Fe$_{4}$Co$_{3}$Ni [No. 123] / MEAM (force field) / bulk modulus: 205 GPa
BeZnSeTe [No. 25] / PBE+D3(BJ) / bulk modulus: 27 GPa
Ni$_{4}$GeSi$_{3}$ [No. 6] / MACE-MPA-0 (machine-learned potential) / bulk modulus: 157 GPa
zinc-blende ZnSe [F-43m] / PBE / bulk modulus: 57 GPa [experimental value: bulk modulus 62 GPa (zincblende, ultrasonic)]
rock-salt yttrium phosphide [No. 225] / PBE / bulk modulus: 86 GPa
Li$_{2}$NbTaO$_{6}$ [No. 148] / PBE / bulk modulus: 143 GPa
Fe3Ni5Pt8 [Amm2] / EAM (force field) / bulk modulus: 213 GPa
InGaAlP$_{3}$ [No. 156] / MACE-MPA-0 (machine-learned potential) / bulk modulus: 80 GPa